DFT results

- In2Al5AsSb6 (Cm, no. 8): r²SCAN formation energy per atom -0.29 eV/atom
- HfSTe (P3m1, no. 156), sheet, 1L: rev-vdW-DF2 formation energy per atom -1.29 eV/atom